{"compound": "wurtzite BeO", "space_group": "P63mc", "system": "interstitial H, charge -1, atom: Be with 1 H at 1.43 Å and 4 O at 1.68 to 1.85 Å, 1.4 Å from the defect", "method": "PBEsol ΔSCF on r²SCAN geometries", "remark": "such values missed their lab check, which had only other elements", "Be 1s XPS chemical shift relative to the defect-free host [eV]": -0.90}
{"compound": "anatase (TiO₂)", "system": "Al_Ti, charge -1, atom: O with 2 Ti at 1.90 Å and 1 Al at 1.92 Å, 1.9 Å from the defect", "method": "PBEsol ΔSCF on r²SCAN geometries", "remark": "such values missed their lab check", "O 1s XPS chemical shift relative to the defect-free host [eV]": -0.10}